Computed values

formula  space group  system  functional  remark  result
tungsten (W)  Im$\bar{3}$m  substitutional Cd dopant  r2SCAN  -  Cd Bader charge -0.13 e; magnetic moment on the Cd atom 0 μ_B; relaxation volume ΔV$_{rel}$ 2.8 Å3; shortest Cd-W interatomic distance 2.80 Å
one Cd interstitial in porous carbon-doped oxide (SiCOH) with a methyl-to-Si ratio of 2/3  -  total cell charge +2, mean over cells of the lowest-energy site  r2SCAN  the glass is a bond-switching model  net Bader charge of Cd 1.40 e; total spin magnetic moment 0.0 μ_B
AlTiN$_2$  I4$_1$/amd  diffusion of interstitial Cd, atomically ordered alloy  r2SCAN  -  Bader charge on Cd in the most stable configuration 0.90 e; local magnetic moment on Cd in the most stable configuration 0 μ_B; ΔV$_{rel}$ (ground state) 28.8 Å3; minimum Cd-N distance in the ground state 2.07 Å; minimum Cd-Al distance in the ground state 2.25 Å; minimum Cd-Ti distance in the ground state 2.65 Å
AlSc  Pm$\bar{3}$m  Al-site Cd  r2SCAN  -  Cd Bader charge -1.17 e; magnetic moment on the Cd atom 0 μ_B; relaxation volume ΔV$_{rel}$ 6.2 Å3; shortest Cd-Sc interatomic distance 2.95 Å; shortest Cd-Al interatomic distance 3.36 Å
NiSi  Pnma  Cd migration by the interstitial mechanism, axes b < a < c  r2SCAN  -  Bader charge on Cd in the most stable configuration 0.21 e; local magnetic moment on Cd in the most stable configuration 0 μ_B; ΔV$_{rel}$ (ground state) 25.3 Å3; minimum Cd-Si distance in the ground state 2.49 Å; minimum Cd-Ni distance in the ground state 2.51 Å
hafnium monocarbide (HfC)  Fm$\bar{3}$m  Cd diffusion via vacancies, replacing hafnium, with a hafnium-site vacancy as its partner  r2SCAN  -  Bader charge on Cd at the saddle point 0.59 e; Cd magnetic moment at the saddle point 0 μ_B; relaxation volume at the saddle point 5.5 Å3; minimum Cd-C distance at the transition state 2.32 Å; minimum Cd-Hf distance at the transition state 2.97 Å
HfN  Fm-3m  Cd migration by the interstitial mechanism  r2SCAN  -  Bader charge on Cd in the most stable configuration -0.92 e; local magnetic moment on Cd in the most stable configuration 0 μ_B; ΔV$_{rel}$ (ground state) 29.5 Å3; minimum Cd-N distance in the ground state 2.03 Å; minimum Cd-Hf distance in the ground state 2.46 Å
TiN  Fm-3m  Cd on Ti's site  r2SCAN  -  Cd Bader charge 1.11 e; magnetic moment on the Cd atom 0 μ_B; shortest Cd-N interatomic distance 2.24 Å
ditantalum nitride (Ta$_2$N)  P$\bar{3}$1m  diffusion of interstitial Cd  r2SCAN  -  Bader charge on Cd in the most stable configuration -0.94 e; local magnetic moment on Cd in the most stable configuration 0 μ_B; ΔV$_{rel}$ (ground state) 24.5 Å3; minimum Cd-Ta distance in the ground state 2.45 Å; minimum Cd-N distance in the ground state 3.17 Å
zinc blende cadmium telluride  -  Te-site P, charge -1, atom: Cd with 1 P at 2.51 Å and 3 Te at 2.90 Å, 2.5 Å from the defect  r2SCAN  -  QTAIM atomic charge of Cd in the ground state 0.60 e; defect-induced change in the Bader charge on cadmium 0.00 e
iridium (Ir)  Fm$\bar{3}$m  substitutional Cd dopant  r2SCAN  -  Cd Bader charge 0.61 e; magnetic moment on the Cd atom 0 μ_B; shortest Cd-Ir interatomic distance 2.76 Å
metallic rhodium (Rh)  Fm$\bar{3}$m  Cd diffusion via vacancies, replacing rhodium, with a rhodium-site vacancy as its partner  r2SCAN  -  Bader charge on Cd in the most stable configuration 0.45 e; local magnetic moment on Cd in the most stable configuration 0 μ_B; ΔV$_{rel}$ (ground state) 0.1 Å3; minimum Cd-Rh distance in the ground state 2.69 Å
Cd single atom on pristine GaS monolayer, free-standing  -  in its adsorbed configuration  r2SCAN+rVV10  -  net Bader charge of Cd 0.04 e; Hirshfeld spin moment of Cd 0.00 μ_B; total spin magnetic moment 0.0 μ_B; nearest-neighbour Cd–S distance 3.74 Å
an extra Cd atom in amorphous Si3N4  -  charge 0, mean over cells  r2SCAN  a learned potential made the glass  atoms-in-molecules charge of Cd at the migration TS 0.98 e; M$_{tot}$ (migration transition state) 0.0 μ_B; minimum Cd–neighbour separation at the saddle point of the migration path 2.11 Å; strain energy of the amorphous host at the migration saddle point 6.20 eV
zirconium disilicide (ZrSi$_2$)  Cmcm  one added atom of cadmium, having replaced one Si by kick-out, that Si pushed off its site  r2SCAN  -  Cd Bader charge -0.25 e; magnetic moment on the Cd atom 0 μ_B; relaxation volume ΔV$_{rel}$ 21.4 Å3; shortest Cd-Si interatomic distance 2.42 Å; shortest Cd-Zr interatomic distance 2.74 Å